Calculated properties

PBEsol run on ZrAuGa (P63/mmc) finished: electronic DOS in a window of about ±0.2 eV centered on the Fermi energy = 0.748 states/eV per atom, relative total energy (F4̄3m phase taken as zero) = -46.02 meV/atom
r²SCAN run on SnZnCuBa (#160) (remark: without LO-TO splitting) finished: maximum zone-center phonon frequency (no LO-TO splitting) = 186 cm-1